Calculated properties

BaMnZn₂ (space group P4/mmm), no spin; LAK (remark: doubtful: it includes the strain energy of another functional's geometry); energy relative to the ferromagnetic start: 2710 meV per Mn atom
Li2RhInO4 (space group P-3m1); MACE-MPA-0 (machine-learned potential) (remark: without LO-TO splitting); highest zone-center phonon: 788 cm⁻¹
HfTa₃N₄ (space group R3̄m); DFT (PBEsol); volume: 11 Å³ per atom
YAl₃N₄ (space group P3m1); DFT (PBE) (remark: without LO-TO splitting); highest zone-center phonon: 791 cm⁻¹